Simulation summary

[r2SCAN] O-vacancy–F complex near the interface of Hf0.5Zr0.5O2 on SiO2 on Si(001), depth 0.1 Å in the amorphous Hf0.5Zr0.5O2, from interface 2 (the first interface between SiO2 and Hf0.5Zr0.5O2) (remark: one site in one model; shallow levels aren't counted): stable charge state throughout the Si band gap = 1 e
[rev-vdW-DF2//r²SCAN+rVV10] Si(001)-(2×1):Cl surface, apart from the reacting sites, reaction PH2C(CH3)3(g) → PH2* + C(CH3)3* (dissociative adsorption) at the two atoms of one dimer (bare Si and bare Si), 2.36 nm² surface cell (remark: not checked against measurements): energy of adsorption before reaction, with negative values for bound states = -1.91 eV, E(product) − E(separated reactants) = -2.24 eV
[PBEsol on r²SCAN geometries] TaB2 [P6/mmm], interstitial Ge (remark: not checked against measurements; it pushes an atom of B off its site): E_sol(Ge) vs. bulk Ge = 9.83 eV
[r²SCAN+rVV10] silanol-terminated SiO2 (α-cristobalite, (101) face) with 4.9 single ≡Si–OH sites per nm², surface O atom (bonded to Si, and to Si of the adsorbate; 0.1 Å above the adsorbate-free surface's top heavy atom) beside the adsorbed product of the step O-SiH2(SiH3)* + O3 → O-SiH(SiH3)(OOOH)* (earlier: Si3H8 binds at O-H and loses SiH3 as SiH4), at a coverage of 0.61/nm² (remark: the product may have lower forms): bond distance R(O–Si) = 1.61 angstrom, O–Si(ads) bond length = 1.63 angstrom
[B3LYP-D4/C-PCM] the intermediate in the aqueous oxidation of the Si-Si bond of SiF3-Si(SiH3)(GeH3)2 (a cluster model of SiGe) by peracetic acid, 3 further explicit waters, etchant at 1 mol/L, multistep oxidation; at this point: adduct: Si(central)–Si(leaving) bond length = 2.359 angstrom, interatomic distance between Si and O in the new bond = 1.819 angstrom, angle between the newly bound group and the leaving group at the reaction center = 85 degrees
[r2SCAN] amorphous Ga-Zn oxide (Ga:Zn = 1:1), Ga atom (with a share of the trapped electrons; neighbours O at 1.85, 1.86 and 1.94 Å; nearest metal Ga at 2.31 Å; 1.98 Å from the defect) at an O vacancy holding one H (charge -1; as H on metal; the missing O was bonded to 2 Ga and 1 Zn; nearest metals Ga at 1.4 Å, Ga at 2.0 Å, Zn at 2.0 Å, Ga at 3.3 Å and Ga at 3.5 Å) (remark: such values missed their lab check; a learned potential made the glass; metals trap two of the electrons; includes a lasting rearrangement of the glass; the sign means little, as η is near 1): ⁷¹Ga quadrupole coupling C_Q (eQV_zz/h) = 24.9 MHz, electric field gradient asymmetry parameter = 0.91
[r²SCAN-D4//ωB97X-D3(BJ)] gas-phase dissociative ionization e⁻ + CrCp(CO)(NO) → CrCp(CO)⁺ + NO + 2 e⁻ (remark: not checked against measurements): thermochemical threshold Eth(0 K) = 9.46 eV
[G0W0@ωB97X-D3(BJ)//ωB97X-D3(BJ)] gaseous HfCl3(OSiH3), name: trichloro(siloxo)hafnium (remark: not checked against measurements): negative of the energy of occupied level 7 relative to vacuum, counted from the highest, degenerate levels grouped = 14.4 eV, negative of the energy of occupied level 8 relative to vacuum, counted from the highest, degenerate levels grouped = 15.4 eV, negative of the energy of occupied level 9 relative to vacuum, counted from the highest, degenerate levels grouped = 18.8 eV, negative of the energy of occupied level 10 relative to vacuum, counted from the highest, degenerate levels grouped = 24.8 eV, negative of the energy of occupied level 11 relative to vacuum, counted from the highest, degenerate levels grouped = 30.4 eV
[RPBE on r²SCAN+rVV10 geometries] shorted capacitor of monoclinic (P21/c) Hf0.5Zr0.5O2 (001) between RuAl(110) electrodes, 8 cation planes thick, ordered alloy, clamped to the polar phase's lattice, twofold axis a along the polar phase's long axis, CsCl-type RuAl strained to fit the film, abrupt single-domain model (remark: not checked against measurements): total energy of the capacitor minus that of its polar-film counterpart = -85 meV per formula unit, combined interface and field term in the energy relative to the polar-film capacitor = -0.11 J/m²
[DD-PBE0 on HSE06 geometries] α-alumina, Hf–vacancy complex (HfAl–VO), charge 0, spin 1/2, about C1 symmetry, nucleus: Hf with 5 O at 2.02 to 2.34 Å, part of the defect and with the most spin (remark: hardly checked against measurements for such a metal; the orbital term is left out, and may be large; the isotropic part lacks core polarization): isotropic hyperfine coupling constant of ¹⁷⁷Hf = 5.22 MHz, ¹⁷⁷Hf dipolar HFC A_dip (A∥ = A_iso + 2A_dip) = -19.1 MHz
[RPBE] S diffusion along the coincidence interface of Cu(111) with Ta-terminated trigonal Ta2N(0001), coincidence-site match of 13:9 surface cells, θ = 13.9°, Ta2N strain -1.2%, -1.2% (remark: the same calculation in r2SCAN missed its lab check; an idealized interface): segregation energy from the energetically most favorable site in bulk copper (negative if exothermic) = -1.07 eV
[r2SCAN] amorphous In-Zn oxide (In:Zn = 1:3), O atom (of a hydroxyl; neighbours Zn at 1.92 Å (which has 4 O), Zn at 2.13 Å (4 O); H at 0.967 Å; 0.97 Å from the defect) at interstitial H (charge -1; as a hydroxyl; nearest metals Zn at 2.5 Å, Zn at 2.6 Å, Zn at 2.7 Å, Zn at 2.7 Å and In at 2.9 Å) (remark: such values missed their lab check; a learned potential made the glass; it may ionize in a larger cell; metals trap two of the electrons, and in HSE06 such forms are almost never as stable as charge +1; includes a lasting rearrangement of the glass): nuclear quadrupole coupling constant C_Q of ¹⁷O = -6.43 MHz, electric field gradient asymmetry parameter = 0.83